DFT results

Crystal, Space group, Theory, Result
WNi12Zn3, P4/mmm, r2SCAN meta-GGA, 5d orbital population per W atom (occupied states) 5.1; normalized first moment of the occupied W 5d projected density of states about E_F -4.01 eV; 3d orbital population per Ni atom (occupied states) 8.9; normalized first moment of the occupied Ni 3d projected density of states about E_F -2.03 eV; 3d orbital population per Zn atom (occupied states) 10; normalized first moment of the occupied Zn 3d projected density of states about E_F -7.27 eV
Cd3Bi2Br2, P-1, r2SCAN+rVV10, mean Bader charge on cadmium atoms 0.49 e; mean Bader charge on bismuth atoms -0.15 e; mean Bader charge on bromine atoms -0.59 e
Rh5GeB2, Immm, r2SCAN meta-GGA, elastic constant C44 89.2 GPa; elastic constant C55 125 GPa; elastic constant C66 60.1 GPa
EuO(NO3), Aem2, r2SCAN+rVV10, electron effective mass 17.00 m_0
orthorhombic cesium perrhenate, -, r2SCAN meta-GGA, principal component of the electric field gradient at the cesium site -5.54 ×10²¹ V/m²; quadrupole asymmetry parameter for cesium 0.29; absolute value of the nuclear quadrupole coupling constant of cesium 0.459 MHz; frequency of the uppermost Cs NQR line 0.098 MHz; principal component of the electric field gradient at the rhenium site -0.53 ×10²¹ V/m²; quadrupole asymmetry parameter for rhenium 0.76
Sc2Pt3In2, C2/m, r2SCAN meta-GGA, calculated energy gap 0.00 eV
Ba2SrIr3O12, Cm, r2SCAN meta-GGA, formation energy per atom -1.61 eV per atom
Cs3PdO2, Pnnm, r2SCAN+rVV10, volume per atom 28.2 Å3/atom
PdAgZn4, Cmmm, r2SCAN meta-GGA, R(450 nm) 50 %; R(550 nm) 71 %; R(633 nm) 77 %; R(650 nm) 78 %
Ba2MgAl, Imm2, r2SCAN meta-GGA, net magnetization 0.03 μ_B/atom
MgTiSiO5, P1, r2SCAN meta-GGA, elastic constant C44 84.5 GPa; elastic constant C55 89.7 GPa; elastic constant C66 71.7 GPa; elastic constant C14 25.4 GPa; elastic constant C15 38.6 GPa; elastic constant C16 -39.8 GPa
InAlMoO6, P42nm, HSE06 hybrid DFT, calculated energy gap 2.53 eV
Gd2FeCoSi2, P-4m2, r2SCAN meta-GGA, absorption cross section per unit volume of a small sphere in water from 400 to 700 nm 18 μm²/μm³; absorption cross section per unit volume of a small sphere in water from 700 to 1350 nm 6.9 μm²/μm³
Pb4SeCl6, Cm, r2SCAN+rVV10, closest Pb–Cl contact distance 2.85 angstrom; closest Pb–Se contact distance 2.87 angstrom
AgV2(PO4)(P2O7), C2/c, r2SCAN+U, elastic constant C44 82.8 GPa; elastic constant C55 54.5 GPa; elastic constant C66 36.9 GPa; elastic constant C15 -3.3 GPa; elastic constant C25 -11.1 GPa; elastic constant C35 -16.9 GPa
Hf10Si7, P-31m, r2SCAN meta-GGA, ρλ along the worst axis 41.6 ×10⁻¹⁶ Ω m²
PtAg2Zn, P4/mmm, r2SCAN meta-GGA, formation energy per atom -0.19 eV per atom
NaTlIn2I8, I-4m2, r2SCAN+rVV10, average volume of sodium atoms by Bader partitioning 11.7 Å3; average volume of thallium atoms by Bader partitioning 31.3 Å3; average volume of indium atoms by Bader partitioning 21.8 Å3; average volume of iodine atoms by Bader partitioning 54.4 Å3
CsLaFeS3, P21/m, r2SCAN+rVV10, electron effective mass 30.00 m_0
Zr3RhSe, Cmcm, r2SCAN meta-GGA, lightness in the CIE L*a*b* color space 76; CIELAB a* 0.00; CIELAB yellow-blue coordinate b* 7; C*_ab 7
Na4H3Cl, R-3m, r2SCAN meta-GGA, closest Na–H contact distance 2.48 angstrom; closest Na–Cl contact distance 2.71 angstrom
CaLaIn2, I4/mmm, r2SCAN meta-GGA, Ca-3d N(E_F) per eV per Ca atom 0.23; La-5d N(E_F) per eV per La atom 0.59; La-4f N(E_F) per eV per La atom 0.068; In-5s N(E_F) per eV per In atom 0.027; In-5p N(E_F) per eV per In atom 0.26
Na2VBr2Cl2, Cmmm, r2SCAN+U+rVV10, electron effective mass for density of states calculations 9.4 m_0; electron effective density of states (Nc) at 300 K 7.3e+20 per cm³; energy distance to the next-lowest conduction band with the same spin orientation 0.13 eV; effective mass of holes 19 m_0; valence band DOS mass 25 m_0; effective density of states for holes at T = 300 K 3.1e+21 per cm³
Sc2Ru5P3, Cmc21, r2SCAN meta-GGA, closest Ru–P contact distance 2.27 angstrom; closest Sc–P contact distance 2.60 angstrom; closest Sc–Ru contact distance 2.74 angstrom